Simulation summary

When hexagonal Y2Pd6As3 (space group P-62m, no. 189) is calculated with r²SCAN (remark: metallic, and in good metals electrons carry most of the heat), the bulk over shear modulus is 3.50, the longitudinal sound speed is 4.49 km/s, the transverse sound speed is 2.04 km/s, the mean sound speed is 2.30 km/s, the Debye temperature is 260 K and the minimum lattice thermal conductivity is 0.69 W/(m K). We ran r²SCAN on tetragonal Y2NiPt4Ge3 (space group P-4m2, no. 115) (remark: elastically unstable) and found that its elastic constant (C11) is 171 GPa, its elastic constant (C12) is 117 GPa, its elastic constant (C13) is 148 GPa, its elastic constant (C33) is 214 GPa, its elastic constant (C44) is 32.1 GPa and its elastic constant (C66) is -11.7 GPa. We ran r²SCAN on tetragonal HfPt5As (space group P4/mmm, no. 123) and found that its quadrupole coupling size (As) is 29.1 MHz and its highest NQR line (As) is 14.6 MHz. We ran r2SCAN+rVV10 on monoclinic La2AgTe4 (space group P21/m, no. 11) and found that its calculated band gap is 0.0 eV. We ran r²SCAN on triclinic Li2BiS3 (space group P-1, no. 2) and found that its electron density of states mass is 1.9 m_e, its effective density of conduction states at 300 K is 6.7e+19 per cm³, its distance to the next conduction band is 0.48 eV, its hole mass is 0.66 m_e, its hole density of states mass is 1.5 m_e and its effective density of valence states at 300 K is 4.5e+19 per cm³. We ran r²SCAN on orthorhombic Cu5Au7Sn (space group Imm2, no. 44) and found that its colour CIELAB (L*) is 85, its colour CIELAB (a*) is 2, its colour CIELAB (b*) is 4 and its colour CIELAB (C*) is 4. We ran r²SCAN on Sr2Pt4AuAs3 (space group P-4m2) and found that its plasma frequency is 4.20 eV, its rms Fermi velocity is 5.97 ×10⁵ m/s, its resistivity times mean free path is 16.9 ×10⁻¹⁶ Ω m², its lowest plasma frequency is 3.09 eV, its highest plasma frequency is 4.66 eV and its resistivity times mean free path along best axis is 13.6 ×10⁻¹⁶ Ω m². We ran r²SCAN on hexagonal Pd2CuZn3Al3 (space group P-62m, no. 189) and found that its bulk modulus is 132 GPa. When triclinic C14H18Cl2CrN2 (space group P-1, no. 2) is calculated with r2SCAN+rVV10, the electrons per atom (filled shells, C 2p) is 2.8, the band centre from the valence band top (filled shells, C 2p) is -5.76 eV, the electrons per atom (filled shells, Cl 3p) is 5.6 and the band centre from the valence band top (filled shells, Cl 3p) is -2.53 eV. When Sc6Rh7Al16 (space group Fm-3m) is calculated with r²SCAN, the interband ε2 (3 eV) is 11 and the interband ε2 (5 eV) is 9.9. When tetragonal SrMnRuGe2 (space group I-4m2, no. 119) is calculated with r²SCAN, the site moments (Sr) is -0.05 μB, the site moments (Mn) is 3.39 μB, the site moments (Ru) is -0.17 μB and the site moments (Ge) is -0.08 μB. We ran r²SCAN on BaMg3Pb2 (space group C2/m) and found that its calculated band gap with spin-orbit coupling is 0.00 eV. We ran r²SCAN on trigonal Sr6RhPt2 (space group P-31m, no. 162) and found that its permittivity at 633 nm (ε1) is -2.9 and its permittivity at 633 nm (ε2) is 8.7. We ran r2SCAN+U on monoclinic Na3Cr(CO3)(PO4) (space group P21/m, no. 11) and found that its largest spin moment within a sphere is 3.13 μB. We ran r2SCAN+U+rVV10 on cubic K2NaFeCl6 (space group Fm-3m, no. 225) and found that its magnetic moment is 0.0 μB/atom. We ran r²SCAN on hexagonal MgNi3Si2 (space group P6/mmm, no. 191) and found that its interband ε2 (3 eV) is 8.1 and its interband ε2 (5 eV) is 9.7. When LaPt2Zn5 (space group Immm) is calculated with r²SCAN, the colour CIELAB (L*) is 86, the colour CIELAB (a*) is -1, the colour CIELAB (b*) is 7 and the colour CIELAB (C*) is 7. When monoclinic La6P3SeS2 (space group C2/m, no. 12) is calculated with r2SCAN+rVV10, the wavelength (dip in reflectance) is 750 nm and the reflectance (dip in reflectance) is 2 %. We ran r²SCAN on orthorhombic Ca4PtAu3 (space group Pmm2, no. 25) and found that its colour CIELAB (L*) is 72, its colour CIELAB (a*) is 0.00, its colour CIELAB (b*) is -1 and its colour CIELAB (C*) is 1. We ran r²SCAN on Ni7Ga2Ge2 (space group P-6m2) and found that its electrons per atom (filled shells, Ge 4s) is 1.5, its band centre from the Fermi level (filled shells, Ge 4s) is -9.73 eV, its electrons per atom (filled shells, Ge 4p) is 3.0 and its band centre from the Fermi level (filled shells, Ge 4p) is -4.58 eV. We ran r2SCAN+rVV10 on triclinic C14H16AuS6 (space group P-1, no. 2) and found that its nearest neighbours (C–H) is 1.09 Å, its nearest neighbours (C–C) is 1.37 Å, its nearest neighbours (C–S) is 1.72 Å and its nearest neighbours (Au–S) is 2.32 Å. We ran r2SCAN+rVV10 on Rb6O2BrCl (space group Cmmm) and found that its electron effective mass is 0.39 m_e. When CsCo2InCl8 (space group R-3) is calculated with r2SCAN+U+rVV10, the mean Bader charge (Cs) is 0.89 e, the mean Bader charge (Co) is 1.23 e, the mean Bader charge (In) is 1.76 e and the mean Bader charge (Cl) is -0.64 e. When La4SiTe3 (space group I4/mmm) is calculated with r2SCAN+rVV10, the interband ε2 (3 eV) is 6.0 and the interband ε2 (5 eV) is 10. We ran r²SCAN on tetragonal LaPd2BiAs (space group P4/nmm, no. 129) and found that its states at the Fermi level per eV per atom of its element (La 5d) is 0.33, its states at the Fermi level per eV per atom of its element (La 4f) is 0.10, its states at the Fermi level per eV per atom of its element (Pd 4d) is 0.23, its states at the Fermi level per eV per atom of its element (Bi 6s) is 0.028, its states at the Fermi level per eV per atom of its element (Bi 6p) is 0.40 and its states at the Fermi level per eV per atom of its element (As 4s) is 0.029. We ran r²SCAN on monoclinic Ag2Zn3Al7 (space group P2/m, no. 10) and found that its resistivity times mean free path along worst axis is 12.7 ×10⁻¹⁶ Ω m². We ran r²SCAN on orthorhombic Sr6In5Ga (space group Cmmm, no. 65) and found that its colour CIELAB (L*) is 79, its colour CIELAB (a*) is 9, its colour CIELAB (b*) is -6 and its colour CIELAB (C*) is 10. We ran r²SCAN on Ta3Nb13 (space group Amm2) and found that its electrons per atom (filled shells, Ta 5d) is 3.9, its band centre from the Fermi level (filled shells, Ta 5d) is -1.68 eV, its electrons per atom (filled shells, Nb 4d) is 4.3 and its band centre from the Fermi level (filled shells, Nb 4d) is -1.65 eV. We ran r2SCAN+rVV10 on orthorhombic KCuZrTeSe2 (space group Cmcm, no. 63) and found that its quadrupole coupling size (Cu) is 3.82 MHz, its highest NQR line (Cu) is 1.97 MHz, its field gradient Vzz (Zr) is 3.48 ×10²¹ V/m², its field gradient's asymmetry (Zr) is 0.12, its quadrupole coupling size (Zr) is 14.8 MHz and its highest NQR line (Zr) is 4.43 MHz. We ran r²SCAN on Sr2Pt3Ga4Sn (space group P-4m2) and found that its colour CIELAB (L*) is 84, its colour CIELAB (a*) is -5, its colour CIELAB (b*) is 11 and its colour CIELAB (C*) is 12. When monoclinic Sr7Ir4O15 (space group P21, no. 4) is calculated with r²SCAN, the elastic constant (C44) is 48.2 GPa, the elastic constant (C55) is 61.5 GPa, the elastic constant (C66) is 58.7 GPa, the elastic constant (C15) is -21.5 GPa, the elastic constant (C25) is -0.6 GPa and the elastic constant (C35) is -25.3 GPa. We ran r2SCAN+rVV10 on monoclinic Pb(NH3)2Cl2 (space group C2/m, no. 12) and found that its electron effective mass is 0.75 m_e.